DFT results

HSE06 (relaxed in HSE06) run on chlorine substituting for oxygen in amorphous InGaZnO4 with a low density of 5.24 g/cm³, site: O, original bond lengths: O–Zn 1.99 and 2.00 Å, O–In 2.05 and 2.16 Å (remark: a learned potential made the glass; not checked against measurements; one site in one model; the ion has left its site, so it's more like an interstitial near a neutral vacancy; includes a lasting rearrangement of the glass) finished: transition level ε(+1/-1) measured down from the CBM = -0.65 eV